The (100) facet of tetragonal Ag1 Al2 Cu1 Se4 (No. 121) (8.4 Å thick film) was studied in HISS+SOC, where its calculated energy gap equals 1.8 eV. Within DFT-r2SCAN, a neutral Sn-on-Ge antisite (site 1 of 5) in Sn2Ge5Si (Pmm2) (32-atom cell) is found to have an average displacement of first-nearest-neighbor atoms away from the defect site of 0.119 angstrom and a greatest distance moved by any host atom of 0.126 angstrom. A Ta dopant on a W site (Ta_{W}) in triclinic C3 Sc2 W2 (No. 2) (site fraction 1/10) was studied in DFT-r2SCAN, where its a-axis length equals 3.188 angstrom, its b-axis lattice constant equals 5.457 angstrom, its lattice parameter c equals 5.703 angstrom, its average nearest-neighbor distance at the 4-coordinate dopant site equals 2.133 angstrom and its relative change in volume per atom equals 0.328 %. Within DFT-r2SCAN, a neutral vacant Pd site (Va_{Pd}) in rhombohedral Ag1 Au1 La1 Pd1 (No. 160) (supercell size: 32 atoms, reference: pure elements) is found to have a defect formation enthalpy ΔHf of 0.8 eV. Within DFT-PBEsol, the (100) facet of monoclinic Ta2 Ti1 W8 (No. 12) (15.6 Å thick film) is found to have a density of electronic states g(E) within roughly 0.2 eV on either side of the Fermi level of 0.725 states/eV per atom. orthorhombic Hg1 Mg3 Se2 Te2 (No. 35) was studied in DFT-HSE06, where its cell volume per atom equals 30 Å^3/atom. Cr4Cu2CN (Pmm2) was studied in DFT (LDA), where its calculated energy gap equals 0.0 eV. Within HSEsol, the (110) surface of TiVAl2 (P4/mmm) (7.7 Å film) (remark: doubtful: it includes the strain energy of another functional's geometry) is found to have a γ_surf of 2.0 J m-2. Within DFT-PBEsol, trigonal Mg6 S2 Se1 Te3 (No. 157) is found to have a one-third of the trace of the high-frequency dielectric tensor of 5.118 and a static refractive index n(0) averaged over directions of 2.262. Within DFT-PBEsol, Au substituting for Ir (site 2 of 4) in La3Ir8In (Cm) (1 in 24) is found to have a density of electronic states g(E) within roughly 0.4 eV on either side of the Fermi level of 0.866 states/eV per atom. Within HSE12, the (001) surface of AgZn4 (I4/mmm) (9.6 Å film) (remark: doubtful) is found to have a density of electronic states g(E) within roughly 0.2 eV on either side of the Fermi level of 0.305 states/eV per atom. Within r²SCAN+SOC, a neutral vacant Ta site (Va_{Ta}) (site 2 of 2) in trigonal C6 Hf1 Nb3 Ta2 (No. 156) (cell size N_atoms = 48) is found to have a density of electronic states g(E) within roughly 0.4 eV on either side of the Fermi level of 0.291 states/eV per atom.